V6C5 in P3112 | r2SCAN+DMFT at 600 K with a fixed double counting, paramagnetic | energy gap from paramagnetic DMFT 0.0 eV | DMFT mass renormalization 1.18 | linear specific-heat coefficient γ (DMFT, per f.u.) 13.8 mJ/(mol K²) | largest instantaneous local magnetic moment along one axis from DMFT 1.72 Bohr magnetons | largest long-lived local moment along one axis in paramagnetic DMFT 0.10 Bohr magnetons; vs lab value: V6C5 (phase not stated): band gap 0 eV (metallic, no gap)
Fe5GaGe2 in P2/c, double counting: fixed, bands: pbesol, kelvin: 600 | PBEsol+DMFT at 600 K with a fixed double counting, paramagnetic | energy gap from paramagnetic DMFT 0.0 eV | long-time local moment from DMFT 2.41 Bohr magnetons | largest instantaneous local magnetic moment along one axis from DMFT 2.65 Bohr magnetons
Ti2HfC3 in P-3m1, double counting: fixed, bands: r2scan, kelvin: 600 | r2SCAN+DMFT at 600 K with a fixed double counting, paramagnetic | energy gap from paramagnetic DMFT 0.0 eV | DMFT mass renormalization 1.03 | linear specific-heat coefficient γ (DMFT, per f.u.) 1.8 mJ/(mol K²) | largest long-lived local moment along one axis in paramagnetic DMFT 0.00 Bohr magnetons | largest instantaneous local magnetic moment along one axis from DMFT 1.46 Bohr magnetons
Co2Sc3 in C2/m | PBEsol+DMFT at 600 K with a fixed double counting, paramagnetic | energy gap from paramagnetic DMFT 0.0 eV | DMFT mass renormalization 1.20 | linear specific-heat coefficient γ (DMFT, per f.u.) 11.7 mJ/(mol K²) | largest instantaneous local magnetic moment along one axis from DMFT 1.40 Bohr magnetons | largest long-lived local moment along one axis in paramagnetic DMFT 0.20 Bohr magnetons
ZnTi4N2 in Cmcm, double counting: following, bands: r2scan, kelvin: 600 | r2SCAN+DMFT at 600 K, paramagnetic | energy gap from paramagnetic DMFT 0.0 eV | DMFT mass renormalization 1.16 | linear specific-heat coefficient γ (DMFT, per f.u.) 6.1 mJ/(mol K²) | long-time local moment from DMFT 0.11 Bohr magnetons | instantaneous local moment (DFT+DMFT) 1.575 Bohr magnetons
Mo3B2 in P4/mbm, j: 0.27, double counting: fixed, bands: r2scan, kelvin: 600 | r2SCAN+DMFT at 600 K with J = 0.27 eV and a fixed double counting, paramagnetic | energy gap from paramagnetic DMFT 0.0 eV | DMFT mass renormalization 1.08 | linear specific-heat coefficient γ (DMFT, per f.u.) 5.8 mJ/(mol K²) | largest long-lived local moment along one axis in paramagnetic DMFT 0.08 Bohr magnetons | largest instantaneous local magnetic moment along one axis from DMFT 1.659 Bohr magnetons
Ga6Ti in P6_3/mmc | r2SCAN+DMFT at 600 K with a fixed double counting, paramagnetic | energy gap from paramagnetic DMFT 0.0 eV | DMFT mass renormalization 1.06 | linear specific-heat coefficient γ (DMFT, per f.u.) 8.2 mJ/(mol K²) | largest instantaneous local magnetic moment along one axis from DMFT 1.61 Bohr magnetons | largest long-lived local moment along one axis in paramagnetic DMFT 0.09 Bohr magnetons
Hf4NiGa in P4/mcc | r2SCAN+DMFT at 600 K with a fixed double counting, paramagnetic | energy gap from paramagnetic DMFT 0.0 eV | DMFT mass renormalization 1.01 | linear specific-heat coefficient γ (DMFT, per f.u.) 14.3 mJ/(mol K²) | largest instantaneous local magnetic moment along one axis from DMFT 1.02 Bohr magnetons | largest long-lived local moment along one axis in paramagnetic DMFT 0.04 Bohr magnetons